Mo2N(101) [I4_1/amd] on a GaN(11-20) [P6_3mc] substrate by r²SCAN+rVV10 (remark: this method failed a lab check: work of separation) → work of separation 3.40 J/m²
Ta2B(101) [I4/mcm] on a TaN(100) [Fm-3m] substrate by r²SCAN+rVV10 → work of separation 3.39 J/m², shortest distance across 2.10 Å, contact potential 0.691 eV
Ti(10-10)/ML antimonene contact by r²SCAN+rVV10 with HSE06 band edges (remark: the sheet didn't stay whole; this method failed a lab check: a barrier's change between two contacts, against spectra) → electron barrier 1.12 eV, hole barrier 0.347 eV
BeO(10-10) [P6_3mc] on a TlInSe2(110) [I4/mcm] substrate by r²SCAN+rVV10 → work of separation 0.257 J/m², shortest distance across 2.97 Å, interface dipole 0.154 eV
Cr2AlC(10-10) [P6_3/mmc] on a Cu(100) [Fm-3m] substrate, fit 4 by r²SCAN+rVV10 → work of separation 2.25 J/m², shortest distance across 2.11 Å, contact potential -0.177 eV
Pnma ZrGe(010) on Pnma HfSi(210), fit 4 by r²SCAN+rVV10 → work of separation 2.65 J/m², shortest distance across 2.41 Å, contact potential -0.622 eV
Gd2O3(110) [Ia-3]/InGaSb2(112) [P-4m2] [zincblende (110)] by r²SCAN+rVV10 with HSE06 band edges (remark: 4f levels left out) → valence offset (film less substrate) -2.36 eV, conduction offset (film less substrate) 2.92 eV
P4/nmm ZrS(001) on P63/mmc GaS(0001) by r²SCAN+rVV10 → shortest distance across 3.32 Å, interface dipole -0.588 eV